DFT results

According to r2SCAN, Pt5PbSn [P4/mmm] has a cell volume per atom of 18 Å3/atom.
At the PBEsol level, Y2RhH2 [I4/mmm] shows a phonon contribution to the resistivity at room temperature along the best-conducting axis of 9.61 uOhm cm, an electrical resistivity anisotropy ratio (max/min) of 1.58, a phonon-limited electrical resistivity at 77 K from the Ziman formula of 1.83 uOhm cm, a temperature coefficient of the phonon-limited resistivity at room temperature of 0.385 % per K, a τ_Drude(300 K) of 24.2 fs and a PBEsol plasma energy of 4.30 eV.